Simulation summary

Calculations on chalcopyrite zinc silicon diarsenide (carriers: electrons) with HSE06 without spin-orbit coupling, over all directions yield a CBM effective mass of 0.35 m0.